Calculated properties

SnGeTe2 (space group No. 8) by r²SCAN → formation energy -0.1 eV/atom
NbCuNi6 (space group No. 65) by HSE06 → volume 11 Å³/atom
RbAgInF6 (space group No. 5) by PBEsol → calculated band gap 0.0 eV
Ba4Te3S (space group No. 221) by PET-OMAD-S+D3(BJ) (machine-learned potential) → volume 38 Å³/atom
Ca3SSe2 (space group No. 164), at a pressure of 0.5 GPa by PBEsol → calculated smallest direct gap 2.757 eV
PdSiS4 (space group No. 12) by r²SCAN+rVV10 → volume 19 Å³/atom
Ti6Mn4CoPd (space group No. 139) by PBEsol (remark: without LO-TO splitting) → highest zone-center phonon frequency 345 cm-1
Ba2PtO4 (space group No. 65) by MACE-MPA-0 (machine-learned potential) → shear modulus (Hill average) 32.90 GPa, Young's modulus (Hill average) 86.21 GPa, Poisson's ratio (Hill average) 0.310, longitudinal speed of sound in a polycrystal 4.362 km/s, transverse speed of sound in a polycrystal 2.288 km/s, elastic Debye temperature 280.0 K
Li3MoO3F3 (space group No. 146) by MACE-MPA-0 (machine-learned potential) → volume 11 Å³/atom
HP-bismuth(III) oxide, -0.8% equibiaxial strain in (10-10) by r²SCANh+SOC → calculated smallest direct gap 2.669 eV, energy relative to the unstrained cell 0.611 meV/atom, mean in-plane stress, positive in tension -0.781 GPa; vs experiment: unstrained Bi2O3 (β, tetragonal, P-421c): band gap = 2.58 eV
Ta5W3N8 (space group No. 12) by r²SCAN+SOC → formation energy -0.8 eV/atom
Zn2Sn2As3Sb (space group No. 5), -2.4% equibiaxial strain in (001) by PBEsol → energy relative to the unstrained cell 9.567 meV/atom, mean in-plane stress, positive in tension -2.467 GPa